Computed values

AsCuSiZr [P4/nmm] by AM05 → density of states within about 0.4 eV of the Fermi level 0.213 states/eV per atom
Zr6P2O [C2/m], neutral P vacancy, 27-atom cell by DFT-PBEsol → density of states within about 0.4 eV of the Fermi level 0.742 states/eV per atom
AgF3Rb [Pm-3m], V_{F}⁰, 35-atom cell by DFT (LDA) → density of states within about 0.4 eV of the Fermi level 0.241 states/eV per atom
MoNb3O6 [R3] by DFT-PBE → density of states within about 0.4 eV of the Fermi level 0.586 states/eV per atom
HfN3TiZr [P3m1], Mo_{Hf}, 1 in 4 by DFT-r2SCAN → density of states within about 0.4 eV of the Fermi level 0.357 states/eV per atom
Al6MoTi [C2/m], Zn_{Al} (next to 8 Al, 3 Mo and 1 Ti), 1 in 18 by DFT-PBEsol → density of states within about 0.4 eV of the Fermi level 0.311 states/eV per atom
NiIr3 [Pm-3m] by DFT-PBE → density of states within about 0.4 eV of the Fermi level 1.428 states/eV per atom, spin polarisation near the Fermi level -4.05 %, shear modulus (Hill average) 152.6 GPa, Young's modulus (Hill average) 391.6 GPa, highest zone-centre vibration of the computed cell 198.2 cm⁻¹, largest spin moment on one atom 0.657 μB
AgBaIn2Ir [I4mm] by TPSS → density of states within about 0.4 eV of the Fermi level 0.598 states/eV per atom
Al4BaHf [F-43m], Zr_{Hf}, 1 in 4 by DFT-PBE → density of states within about 0.4 eV of the Fermi level 0.610 states/eV per atom
CsCl-type ruthenium monosilicide, Ga_{Si}, 1 in 16 by DFT (LDA) → density of states within about 0.4 eV of the Fermi level 0.163 states/eV per atom
pyrite-type iridium dioxide, Al_{Ir}, 25% Al by DFT-PBEsol → density of states within about 0.4 eV of the Fermi level 0.545 states/eV per atom
S8SnTi3 [P-3m1] by DFT-PBE → density of states within about 0.4 eV of the Fermi level 0.202 states/eV per atom
S4VW, v_{V}⁰ in a sheet, 36-atom cell by DFT-PBEsol → density of states within about 0.4 eV of the Fermi level 0.471 states/eV per atom, spin polarisation near the Fermi level -10.58 %, net spin moment of the cell 4.017 μB, largest spin moment on one atom 0.383 μB
Ag2Au3In5 [Pm] by DFT-r2SCAN → density of states within about 0.4 eV of the Fermi level 0.324 states/eV per atom
AlGaNP [Pmm2], Si_{N}, 25% Si by r²SCAN+D3(BJ) (remark: doubtful: the average over energy may be far from the value at the Fermi level itself, and can even change the other way) → density of states within about 0.4 eV of the Fermi level 0.151 states/eV per atom
TaWMoSi6 [Fmm2] by DFT-PBEsol (remark: doubtful: the average over energy may be far from the value at the Fermi level itself, and can even change the other way) → density of states within about 0.4 eV of the Fermi level 0.256 states/eV per atom